crystal	symmetry	system	theory	remark	binding energy E$_{b}$ (positive values indicate an attractive interaction) [eV]
Cu (copper)	Fm-3m	B_i-N_i defect pair, 108-site supercell, B–N distance 2.87 Å, 2 shared host neighbors, B coordinated by 6 Cu and N by 6 Cu	PBEsol on rescaled r2SCAN geometries	not checked against measurements; the lone B has another site of nearly the same energy	-0.242